Simulation summary

Sc2Zr3NbN6 in C2/m was studied in r2SCAN meta-GGA, where its L* (CIELAB colour) equals 91, its redness (a*) equals -6, its yellowness (b*) equals 24 and its CIELAB chroma C* equals 25. Y3RhAu2Zn3 in P-62m was studied in r2SCAN meta-GGA, where its L* (CIELAB colour) equals 76, its redness (a*) equals 9, its yellowness (b*) equals -5 and its CIELAB chroma C* equals 10. Ca3Ag8 in C2/m was studied in r2SCAN meta-GGA, where its L* (CIELAB colour) equals 89, its redness (a*) equals -2, its yellowness (b*) equals 2 and its CIELAB chroma C* equals 3. Within r2SCAN meta-GGA, Ta3SiC in Cmcm is found to have a L* (CIELAB colour) of 77, a redness (a*) of 4, a yellowness (b*) of 1 and a CIELAB chroma C* of 4. AgRh2S4 in Fd-3m was studied in r2SCAN meta-GGA, where its L* (CIELAB colour) equals 69, its redness (a*) equals -2, its yellowness (b*) equals -4 and its CIELAB chroma C* equals 5. Pd2Pt5Cu2 in C2/m was studied in r2SCAN meta-GGA, where its L* (CIELAB colour) equals 87, its redness (a*) equals 1, its yellowness (b*) equals 4 and its CIELAB chroma C* equals 4. LiCaGa4 in P-6m2 was studied in r2SCAN meta-GGA, where its L* (CIELAB colour) equals 80, its redness (a*) equals 2, its yellowness (b*) equals -1 and its CIELAB chroma C* equals 2. BaCa2MgCu in P4/mmm was studied in r2SCAN meta-GGA, where its L* (CIELAB colour) equals 81, its redness (a*) equals -4, its yellowness (b*) equals 13 and its CIELAB chroma C* equals 13.